Simulation summary

Crystal  Functional  Energy relative to the P6422 phase [meV/atom]
stishovite (O₂Si)  non-SCC DFTB (tight binding)  160.7